DFT results

## corundum (aluminium oxide), substitutional Pt on the Al site, charge +2, spin 1/2, about C1 symmetry, nucleus: Pt with 6 O at 1.90 to 1.98 Å, part of the defect and with the most spin
r²SCAN on HSE06 geometries results
remark: transition-metal guests' couplings missed their lab check; much of the isotropic part may be the PAW potential's error; the orbital term is left out, and may be large; in a test radical the isotropic part was over 25% off the all-electron value
isotropic ¹⁹⁵Pt hyperfine coupling a: -364 MHz